Calculated properties

1. a-In–Ga–Zn–O with cation ratio In:Ga:Zn = 4:1:1, In atom (bonded to 6 O at 2.06 to 2.24 Å), pristine, quenched model 6: HSE06 on r2SCAN geometries (remark: such values missed their lab check, which had only other elements; a learned potential made the glass) ¹¹⁵In nuclear quadrupole coupling constant (C_Q) -194 MHz
2. a-In–Ga–Zn–O with cation ratio In:Ga:Zn = 2:3:1, In atom (bonded to 4 O and 1 H; to 5 O without the defect; 1.93 Å from the defect) at an O vacancy holding two H (charge +2; as one H on metal and a hydroxyl; the missing O was bonded to 1 In and 2 Ga; nearest metals Ga at 1.9 Å, In at 1.9 Å, Ga at 3.1 Å, Ga at 3.2 Å and Ga at 3.6 Å): HSE06 on r2SCAN geometries (remark: such values missed their lab check, which had only other elements; a learned potential made the glass; includes a lasting rearrangement of the glass) ¹¹⁵In nuclear quadrupole coupling constant (C_Q) 232 MHz
3. amorphous In-Ga-Zn oxide (In:Ga:Zn = 1:4:1), In atom (bonded to 6 O; 3.79 Å from the defect) at an O vacancy holding one H (charge +1; as H on metal; the missing O was bonded to 2 Ga; nearest metals Ga at 1.8 Å, Ga at 2.4 Å, Zn at 2.7 Å, Ga at 2.9 Å and Zn at 3.0 Å): LAK on r2SCAN geometries (remark: such values missed their lab check, which had only other elements; a learned potential made the glass) ¹¹⁵In nuclear quadrupole coupling constant (C_Q) 98 MHz
4. non-crystalline In-Ga oxide of metal composition In:Ga = 1:1, In atom (bonded to 5 O and 1 H; to 5 O without the defect; 2.02 Å from the defect) at an O vacancy with one H 2.4 Å away (charge -1; as H on metal; the missing O was bonded to 1 In and 2 Ga; the metals nearest to the vacant site are Ga at 1.3 Å, In at 1.9 Å, Ga at 2.2 Å, Ga at 3.6 Å and In at 3.6 Å): LAK on r2SCAN geometries (remark: such values missed their lab check, which had only other elements; a learned potential made the glass; metals trap two of the electrons, and in HSE06 such forms are almost never as stable as charge +1) ¹¹⁵In nuclear quadrupole coupling constant (C_Q) 266 MHz
5. a-In–Ga–Zn–O with cation ratio In:Ga:Zn = 2:1:3, In atom (bonded to 6 O at 2.07 to 2.49 Å), pristine, quenched model 6: r2SCAN meta-GGA (remark: such values missed their lab check, which had only other elements; a learned potential made the glass) ¹¹⁵In nuclear quadrupole coupling constant (C_Q) -214 MHz, EFG asymmetry parameter η 0.17
6. a-In–Ga–Zn–O with cation ratio In:Ga:Zn = 10:1:1, In atom (bonded to 4 O; to 5 O without the defect; 2.43 Å from the defect) at an O vacancy (charge 0; the missing O was bonded to 4 In; nearest metals In at 1.8 Å, In at 2.0 Å, In at 2.4 Å, In at 2.7 Å and In at 3.9 Å): LAK on r2SCAN geometries (remark: such values missed their lab check, which had only other elements; a learned potential made the glass) ¹¹⁵In nuclear quadrupole coupling constant (C_Q) -253 MHz
7. non-crystalline In-Zn oxide of metal composition In:Zn = 5:1, In atom (bonded to 6 O at 2.04 to 2.41 Å), pristine, quenched model 7: r2SCAN meta-GGA (remark: such values missed their lab check, which had only other elements; a learned potential made the glass) ¹¹⁵In nuclear quadrupole coupling constant (C_Q) -290 MHz, EFG asymmetry parameter η 0.37
8. a-In–Ga–Zn–O with cation ratio In:Ga:Zn = 3:2:1, In atom (with a share of the trapped electrons; neighbours O at 2.18, 2.21, 2.23 and 2.32 Å; nearest metal In at 3.19 Å; 1.69 Å from the defect) at an O vacancy (charge 0; the missing O was bonded to 3 In; nearest metals In at 1.7 Å, In at 2.0 Å, In at 2.3 Å, Ga at 3.0 Å and Ga at 3.5 Å): LAK on r2SCAN geometries (remark: such values missed their lab check, which had only other elements; a learned potential made the glass) ¹¹⁵In nuclear quadrupole coupling constant (C_Q) -116 MHz, EFG asymmetry parameter η 0.45
9. In2O3 in the amorphous phase, In atom (bonded to 5 O at 2.10 to 2.22 Å), pristine, quenched model 7: HSE06 on r2SCAN geometries (remark: such values missed their lab check, which had only other elements; a learned potential made the glass) ¹¹⁵In nuclear quadrupole coupling constant (C_Q) -165 MHz
10. amorphous In-Ga oxide (In:Ga = 2:1), In atom (bonded to 5 O at 2.07 to 2.25 Å), defect-free, quenched sample 6: HSE06 on r2SCAN geometries (remark: such values missed their lab check, which had only other elements; a learned potential made the glass; the sign means little, as η is near 1) ¹¹⁵In nuclear quadrupole coupling constant (C_Q) -184 MHz
11. non-crystalline InGaZnO4 formed by cooling at 3 kelvin per picosecond, In atom (bonded to 5 O at 2.05 to 2.36 Å), pristine, quenched model 6: r2SCAN meta-GGA (remark: such values missed their lab check, which had only other elements; a learned potential made the glass) ¹¹⁵In nuclear quadrupole coupling constant (C_Q) 200 MHz, EFG asymmetry parameter η 0.51
12. amorphous In-Ga oxide (In:Ga = 1:5), In atom (bonded to 6 O at 2.04 to 2.44 Å), defect-free, quenched sample 7: r2SCAN meta-GGA (remark: such values missed their lab check, which had only other elements; a learned potential made the glass) ¹¹⁵In nuclear quadrupole coupling constant (C_Q) -281 MHz, EFG asymmetry parameter η 0.85
13. non-crystalline In-Ga oxide of metal composition In:Ga = 3:1, In atom (bonded to 6 O at 2.11 to 2.45 Å), pristine, quenched model 6: r2SCAN meta-GGA (remark: such values missed their lab check, which had only other elements; a learned potential made the glass) ¹¹⁵In nuclear quadrupole coupling constant (C_Q) 193 MHz, EFG asymmetry parameter η 0.38
14. a-In–Ga–Zn–O with cation ratio In:Ga:Zn = 3:1:1, In atom (bonded to 6 O; 3.45 Å from the defect) at an O vacancy (charge +2; the missing O was bonded to 1 In and 2 Ga; nearest metals Ga at 2.1 Å, Ga at 2.2 Å, In at 2.8 Å, In at 3.4 Å and In at 3.5 Å): HSE06 on r2SCAN geometries (remark: such values missed their lab check, which had only other elements; a learned potential made the glass) ¹¹⁵In nuclear quadrupole coupling constant (C_Q) 173 MHz
15. a-In–Ga–Zn–O with cation ratio In:Ga:Zn = 2:1:1, In atom (bonded to 5 O; 3.17 Å from the defect) at an O vacancy holding one H (charge -1; as H on metal; the missing O was bonded to 3 In and 1 Zn; nearest metals Zn at 1.7 Å, In at 1.9 Å, In at 2.0 Å, In at 2.4 Å and Ga at 3.7 Å): LAK on r2SCAN geometries (remark: such values missed their lab check, which had only other elements; a learned potential made the glass; it may ionize in a larger cell; metals trap two of the electrons, and in HSE06 such forms are almost never as stable as charge +1) ¹¹⁵In nuclear quadrupole coupling constant (C_Q) -199 MHz
16. non-crystalline In-Zn oxide of metal composition In:Zn = 2:1, In atom (bonded to 5 O; 3.90 Å from the defect) at interstitial H (charge +1; as a hydroxyl; nearest metals In at 2.6 Å, In at 2.6 Å, In at 2.7 Å, Zn at 2.8 Å and Zn at 2.9 Å): HSE06 on r2SCAN geometries (remark: such values missed their lab check, which had only other elements; a learned potential made the glass; the sign means little, as η is near 1) ¹¹⁵In nuclear quadrupole coupling constant (C_Q) 174 MHz
17. non-crystalline In-Zn oxide of metal composition In:Zn = 1:1, In atom (bonded to 5 O and 1 H; to 6 O without the defect; 1.90 Å from the defect) at an O vacancy with one H 2.0 Å away (charge -1; as H on metal; the missing O was bonded to 3 In and 1 Zn; the metals nearest to the vacant site are Zn at 1.5 Å, In at 2.0 Å, In at 2.3 Å, In at 2.8 Å and In at 3.0 Å): HSE06 on r2SCAN geometries (remark: such values missed their lab check, which had only other elements; a learned potential made the glass; it may ionize in a larger cell; metals trap two of the electrons, and in HSE06 such forms are almost never as stable as charge +1) ¹¹⁵In nuclear quadrupole coupling constant (C_Q) -232 MHz
18. non-crystalline In-Zn oxide of metal composition In:Zn = 1:2, In atom (bonded to 5 O; 3.25 Å from the defect) at an O vacancy holding two H (charge +2; as one H on metal and a hydroxyl; the missing O was bonded to 1 In and 3 Zn; nearest metals Zn at 1.7 Å, In at 1.9 Å, Zn at 2.2 Å, Zn at 2.7 Å and In at 3.3 Å): HSE06 on r2SCAN geometries (remark: such values missed their lab check, which had only other elements; a learned potential made the glass) ¹¹⁵In nuclear quadrupole coupling constant (C_Q) 307 MHz
19. non-crystalline In-Ga oxide of metal composition In:Ga = 1:2, In atom (bonded to 6 O at 2.12 to 2.19 Å), pristine, quenched model 6: r2SCAN meta-GGA (remark: such values missed their lab check, which had only other elements; a learned potential made the glass) ¹¹⁵In nuclear quadrupole coupling constant (C_Q) 104 MHz, EFG asymmetry parameter η 0.40
20. a-In–Ga–Zn–O with cation ratio In:Ga:Zn = 2:1:2, In atom (bonded to 5 O; 3.74 Å from the defect) at interstitial H (charge -1; as H on metal; nearest metals Zn at 1.6 Å, In at 1.9 Å, Ga at 3.4 Å, Zn at 3.5 Å and Zn at 3.5 Å): LAK on r2SCAN geometries (remark: such values missed their lab check, which had only other elements; a learned potential made the glass; usually not the lowest form at this charge) ¹¹⁵In nuclear quadrupole coupling constant (C_Q) 119 MHz
21. a-In–Ga–Zn–O with cation ratio In:Ga:Zn = 5:1:6, In atom (bonded to 5 O; 3.27 Å from the defect) at interstitial H (charge -1; as H on metal; nearest metals Zn at 1.6 Å, In at 2.0 Å, In at 3.3 Å, In at 3.3 Å and Zn at 3.4 Å): LAK on r2SCAN geometries (remark: such values missed their lab check, which had only other elements; a learned potential made the glass; usually not the lowest form at this charge) ¹¹⁵In nuclear quadrupole coupling constant (C_Q) -202 MHz